formula	symmetry	method	V/N [Å3/atom]
cubic PtN2	Pa-3	optB86b-vdW	9.4